Formula & Symmetry & experiment & Functional & Result \\
\hline
CoLaCsCl$_{6}$ & C2, monoclinic & - & r²SCAN+U+rVV10 & V/N 34 A^3/atom \\
La2Ni2Ag & P4/mbm & - & DFT (r2SCAN) & 5d orbital population per La atom (occupied states) 2.4; E$_{F}$-referenced center of mass of the occupied La 5d partial DOS -2.10 eV; 4f orbital population per La atom (occupied states) 0.2; E$_{F}$-referenced center of mass of the occupied La 4f partial DOS -1.54 eV; 3d orbital population per Ni atom (occupied states) 8.9; E$_{F}$-referenced center of mass of the occupied Ni 3d partial DOS -1.68 eV \\
NpSc$_{3}$Li$_{4}$Se$_{8}$ & R-3m, rhombohedral & - & DFT (r2SCAN) & absolute value of the spin moment μ$_{S}$ at the Np site (SOC included) 3.45 μB \\
NiMn$_{3}$Hf$_{4}$ & P2/m, monoclinic & - & DFT (r2SCAN) & ρ × λ (worst axis) 38.3 ×10⁻¹⁶ Ω m² \\
SrPdO$_{5}$P & C2/c, monoclinic & - & DFT (r2SCAN) & density of states at the Fermi level 0.30 per eV per atom \\
Pb3ZrTi2O9 & Cm & - & DFT (r2SCAN) & ratio of bulk modulus to shear modulus 2.22; P-wave velocity V$_{P}$ 4.19 km/s; shear-wave speed c$_{s}$ 2.22 km/s; Debye velocity 2.49 km/s; T$_{D}$ 311 K; minimal lattice thermal conductivity (k$_{min}$) 0.85 W m-1 K-1 \\
EuCaH$_{2}$Cl$_{2}$ & P4mm, tetragonal & - & r²SCAN+U & mean Eu spin magnetic moment including the spin polarization it induces 6.99 μB \\
PtP$_{2}$O$_{6}$F$_{2}$ & P-3, trigonal & - & r²SCAN+rVV10 & phosphorus electric field gradient (V$_{zz}$) 4.15 ×10²¹ V/m²; asymmetry parameter of the electric field gradient at P 0.00; oxygen electric field gradient (V$_{zz}$) 13.4 ×10²¹ V/m²; asymmetry parameter of the electric field gradient at O 0.57; O quadrupolar coupling constant C$_{Q}$ (absolute value) 8.32 MHz; frequency of the uppermost O NQR line 2.36 MHz \\
NbTi$_{2}$Sb$_{2}$ & Cmc2$_{1}$, orthorhombic & - & DFT (r2SCAN) & ⟨q$_{Bader}$⟩(Ti) 1.14 e; ⟨q$_{Bader}$⟩(Nb) 0.49 e; ⟨q$_{Bader}$⟩(Sb) -1.39 e \\
C$_{6}$H$_{8}$N$_{2}$O$_{6}$ & C2/c, monoclinic & - & r²SCAN+rVV10 & E$_{hull}$ 180 meV atom⁻¹; energy of cohesion 4.80 eV atom⁻¹; mass density 1.80 g/cm^3 \\
Nb$_{3}$SbP$_{6}$O$_{24}$ & R3, rhombohedral & - & DFT (r2SCAN) & 15 component of the elastic stiffness tensor in Voigt notation -2.9 GPa \\
MnSrCl$_{4}$ & I4$_{1}$/amd, tetragonal & - & r²SCAN+U+rVV10 & enthalpy of formation -2.2 eV atom⁻¹ \\
GaInMg$_{6}$ & P4/mmm, tetragonal & - & DFT (r2SCAN) & enthalpy of formation -0.1 eV atom⁻¹ \\
Sr2Ca6Au & Fm-3m & - & DFT (r2SCAN) & total spin mag. moment incl. SO coupling 0.97 μB per formula unit \\
Ta$_{2}$BaO$_{6}$ & Pbam, orthorhombic & Ta2BaO6 (orthorhombic): band gap = 4.1 eV & GW (G₀W₀@r²SCAN) & calculated band gap 4.9 eV \\
RbAgUSe3 & Cmcm & - & r²SCAN+rVV10 & spin splitting between the valence band edges 0.91 eV; opposite-spin conduction band edge above the CBM 0.94 eV \\